Simulation summary

## Gd2AlGe2 (space group #15)
r2SCAN results
remark: metallic, and in good metals electrons carry most of the heat
bulk/shear modulus ratio: 1.51
longitudinal speed of sound: 4.55 km s⁻¹
transverse wave speed cT: 2.70 km s⁻¹
average elastic wave velocity vm: 2.98 km s⁻¹
θ_Debye: 319 K
glass limit of κ_lat: 0.71 W/(m·K)

## Co3Ni4Ir (space group #12)
r2SCAN results
local magnetic moment on Ir: 0.58 μB